Simulation summary

F-43m CdSe(100) on Pa-3 RuSe2(100) by r2SCAN+rVV10 with HSE06 band edges => band offset VBM(film) − VBM(substrate) -0.678 eV, band offset CBM(film) − CBM(substrate) -0.514 eV